Simulation summary

According to r2SCAN molecular dynamics, the recoil ejection of GeCl from the surface of Si0.5Ge0.5(100)-(2×1):Cl surface with one Cl bonded to each dimer atom (kick along the outward normal to the group GeCl as a whole, which has 1 Ge-Ge and 2 Ge-Si bonds to the surface and whose Ge lies 2.07 Å below the highest atom, 1.22 nm² cell at 0 K) (remark: not checked against measurements; the threshold for a recoil of one of its atoms alone could be quite different) has a min. recoil energy required for ejection of 7.30 eV and a ratio of the threshold recoil energy T_th to the fixed-atom removal energy E_rem of 1.39.
At the non-spin-polarized r2SCAN+rVV10//rev-vdW-DF2 level, the loss of one O atom from adsorbed CH2CO to the Ir(211) surface, leaving CH2C* and O* (remark: the same calculation in rev-vdW-DF2 missed its lab check; these minima needn't be the lowest) shows a forward energy barrier measured from the nearest reactant-side minimum along the reaction path of 0.381 eV and a reverse barrier from the local minimum just after the transition state of 0.621 eV.
At the harmonic transition-state theory on RPBE//rev-vdW-DF2 level, the reaction SiBr2* → SiBr* + Br* on Si-terminated hexagonal MoSi2(10-11) (remark: the surface itself rearranges) shows a log10 of the backward rate constant in site⁻¹ s⁻¹ at 300 °C and unit coverages of 6.5.
According to transition-state theory with Eckart tunneling on ωB97M-V//ωB97X-D3(BJ), the gas-phase reaction SiCl3(CH2CH2CH3) + SiH(NH2)3 → SiHCl2(CH2CH2CH3) + SiCl(NH2)3 (second reactant: a molecular model of a hydride on nitride; surface modeled: silicon nitride) (remark: not checked against measurements) has a high-pressure-limit log₁₀(reaction efficiency per collision) at 100 °C of -24.3, a high-pressure-limit log₁₀(reaction efficiency per collision) at 200 °C of -20.6, a high-pressure-limit log₁₀(reaction efficiency per collision) at 300 °C of -18.2 and a high-pressure-limit log₁₀(reaction efficiency per collision) at 400 °C of -16.4.
At the DFT-r2SCAN level, Fe at the Si position in α-quartz silicon(IV) oxide (net spin 4 μB at charge 0 and 5 μB at charge -1, in a metastable form at charge -1) (remark: such values missed their lab check) shows a full width at half maximum of the emission band at 0 K for electron capture at charge 0 of 0.63 eV and a PL FWHM (0 K, hole capture, initial charge -1) of 0.57 eV.
According to PBEsol on r2SCAN+rVV10 geometries, a vacuum-separated ZrO2 (111) slab containing 5 cation planes and constructed from the non-centrosymmetric orthorhombic structure (space group Pca2_1) (polar axis c, 1×2 cell, with 1 × (OH⁻ added on the positive face and H⁺ added on the negative face) per 92 Å² cell) (remark: not checked against measurements; includes the effect of the field from its faces' net charge) has a surface excess energy per unit area relative to the parent crystal and gaseous H2O at 0 K, averaged over both sides of 1.092 J/m², an energy with respect to the bulk monoclinic (P21/c) phase and isolated H2O at 0 K of 364.3 meV per cation and a total-energy change per pair of compensating surface charges, relative to the bare film, with H2O consumed (negative if favored) of -2.270 eV.
At the r2SCAN+rVV10 level, Ni at the In position in zinc-blende indium monophosphide (F-43m, No. 216) shows a no. of unpaired e⁻ (charge 0) of 3, a no. of unpaired e⁻ (charge -1) of 2, a local magnetic moment on the Ni atom in charge state 0, within its PAW sphere of 1.26 μ_B and a local magnetic moment on the Ni atom in charge state -1, within its PAW sphere of 1.17 μ_B.
According to r2SCAN+rVV10, the added Ru atom (originally bonded to 3 Ru) carrying 2 Cl and 1 PMe3 on Ru(0001) carrying one adatom (1.57 nm² cell) (remark: a state may be metastable; its electronic state is in doubt) has a Ru Bader charge of 0.32 e, a sum of the Bader charges of the ligands of -0.71 e, a displacement of the Ru atom away from the surface of 0.20 Å, a bond length from the Ru atom to its nearest bonded surface atom of 2.34 Å and a number of bonds anchoring the ruthenium atom to the surface that remain of 4.
According to DFT-r2SCAN, w-GaN:Sc with Sc at 33.3% of cation sites ((0001) film at -2% biaxial strain, one quasi-random Ga32Sc16N48 cell) (remark: not checked against measurements) has a static dielectric constant perpendicular to c at fixed strain of 10.38 and a clamped static relative permittivity along the c axis of 12.15.
At the B3LYP-D4/C-PCM with no outer waters level, the aqueous [Ni(NH3)4(H2O)2]²⁺ ion (octahedral, triplet) shows a d(O–H) of the most positively charged hydrogen of 0.971 Å, a ZPE of 529.1 kJ mol⁻¹ and a CN of Ni of 6.
At the DFT-HSE06 level, Zr3Cu4Si2 (P-62m) (r2SCAN structure) shows a v_F (Fermi-surface average) of 3.41 ×10⁵ m/s.
According to rev-vdW-DF2, a 5-layer stack of BN in Ab Ca Ab Ba Ac stacking (sites lettered from the bottom, anions in capitals) (remark: not checked against measurements) has a vdW gap d_vdW between layers 1 and 2 from the bottom (atomic plane to atomic plane) of 3.269 Å, a vdW gap d_vdW between layers 2 and 3 from the bottom (atomic plane to atomic plane) of 3.259 Å, a vdW gap d_vdW between layers 3 and 4 from the bottom (atomic plane to atomic plane) of 3.275 Å and a vdW gap d_vdW between layers 4 and 5 from the bottom (atomic plane to atomic plane) of 3.269 Å.
According to B2GP-PLYP-D3(BJ)//ωB97X-D3(BJ), the gas-phase ion-pair formation e⁻ + SeH(OtBu) → SeH⁻ + OtBu⁺ (rearranged) + e⁻ (remark: not checked against measurements) has a thermochemical reaction threshold ΔE(0 K) of 5.97 eV.
According to HSE06 on r2SCAN+rVV10 geometries, the 6-cation-layer unsupported (112) slab of anatase TiO2 (space group I41/amd) (with 3 H2O taken up on each face per 29 Å² cell) (remark: not checked against measurements; some molecules are loosely bound and turn easily; sensitive to the arrangement of H) has a vacuum-level difference ΔE_vac between the two sides (absolute value) of 0.02 eV and an IE shift vs. bare film (from bulk E_v, avg. of both faces) of -1.12 eV.
At the HSE06+rVV10 on r2SCAN+rVV10 geometries level, 1T-HfS2 monolayer, free-standing, with one top-side S point vacancy and one Sn atom (remark: the same calculation in r2SCAN+rVV10 missed its lab check) shows an E_b at the lowest-energy site, relative to the free atom (positive = bound) of 3.10 eV, an E_TS (through-sheet penetration, free atom = 0) of 0.75 eV, a relative energy of the deepest site (zero: adatom on pristine sheet) of -1.22 eV and an energy at the top of the pass-through path measured from the adatom state on the pristine monolayer of 2.63 eV.
At the scalar-relativistic ωB97M-V level, an isolated pair of neutral Fe and La atoms (lowest electronic state found, relative to the separate atoms) (remark: not checked against measurements) shows a potential energy of interaction with the atoms 0.3 Å apart of 8943.8 eV, a potential energy of interaction with the atoms 0.35 Å apart of 6003.4 eV, a potential energy of interaction with the atoms 0.4 Å apart of 4202.0 eV, a potential energy of interaction with the atoms 0.45 Å apart of 2972.5 eV, a potential energy of interaction with the atoms 0.5 Å apart of 2114.8 eV and a potential energy of interaction with the atoms 0.6 Å apart of 1141.2 eV.